formula & space group & system & method & remark & result \\
\hline
cesium hexafluoroaurate (11-20) surface & R-3m & 16.1 Å thick & HSE12 & - & ionization potential 10.97 eV \\
VTe2H & R3m & neutral Vac_V, supercell size: 28 atoms, reference: pure elements & rVV10 & doubtful & formation energy 3.00 eV \\
KCaAs & P4/nmm & neutral V_K, calculated in a cell of 24 atoms & HSE06 & - & theoretical widest gap near the Fermi level 1.486 eV; theoretical gap between filled and empty levels 0.376 eV; net spin moment of the cell 1 μB; largest spin moment on one atom 0.290 μB \\
Mo2C & Pnnm & (001) surface, 10.5 Å film & r²SCAN+D3(BJ)-ATM & - & density of states within about 0.2 eV of the Fermi level 0.704 states/eV per atom \\
indium(I) selenide & C2/m & Cd_In (next to 4 In and 2 Se), on 1 of 16 sublattice sites & vdW-DF-C09 & doubtful: it includes the strain energy of another functional's geometry & substitution energy 0.07 eV \\
Ru2Co & P-3m1 & (0001) surface, 6.3 Å film & PBEsol+DMFT & - & largest lasting moment of a d shell in the paramagnet 0.537 μB; largest instantaneous moment of a d shell 1.620 μB; mass enhancement of the quasiparticles 1.580 \\
Fe2PtPd (110) surface & P4/mmm & 7.6 Å thick & PBEsol & - & net magnetic moment 1.70 μB per atom \\
SnGeO3 & P21/c & sheet, 2 layers & rVV10 & - & hole mass (harmonic mean over directions) 1.463 m_e \\
cubic mercuric fluoride & - & In_Hg, on 1 of 16 sublattice sites & r²SCAN+D3(BJ)-ATM & - & substitution energy -4.13 eV \\
BaMgAu2Zn & I-4m2 & - & PBEsol & - & bulk modulus 59 GPa \\
Nb4Pt5Sn5 & I-4 & neutral Nb_Sn (4-fold site), calculated in a cell of 28 atoms & r²SCAN+D3(BJ) & - & net spin moment of the cell 1 μB; largest spin moment on one atom 0.387 μB \\
ordered AlP0.5As0.5 & C2/m & neutral V_As, calculated in a cell of 32 atoms & r2SCAN & - & density of states within about 0.4 eV of the Fermi level 0.120 states/eV per atom \\
silver bismuth tungstate & I-4 & neutral O_i, supercell size: 24 atoms, reference: pure elements & PBEsol & - & formation energy 1.87 eV \\
thortveitite-type manganese pyroarsenate (110) surface & - & 5.2 Å thick & LDA & not the ground state & largest spin moment on one atom 4.747 μB \\
niobium pentoxide & P-1 & Ga_Nb, on 1 of 8 sublattice sites & r²SCANh & - & theoretical gap between filled and empty levels 0.175 eV; net spin moment of the cell 2 μB; largest spin moment on one atom 1.001 μB \\
CeAgPb (10-10) surface & P6_3mc & 8.4 Å thick & LDA & - & net magnetic moment 0.27 μB per atom \\